First-principles data

Nb2GaCl6 (C2/m) / rev-vdW-DF2 / near-Fermi-level density of states (DOS, window half-width ≈ 0.2 eV) 0.170 states/eV per atom
SbSrZr (I4/mmm), +3.6% biaxial strain in the (001) plane, other dimensions held / MACE-MPA-0 (machine-learned potential) / strain energy per atom 26.57 meV atom⁻¹ / mean biaxial stress (tension positive) 3.618 GPa
BiCu4In3 (C2/m) / r²SCAN+SOC (remark: doubtful: it includes the strain energy of another functional's geometry) / E_f 0.05 eV/atom
Ba3Cu2P4 (C2/m) / DFT-HSE06 / volume 23.2 Å³/atom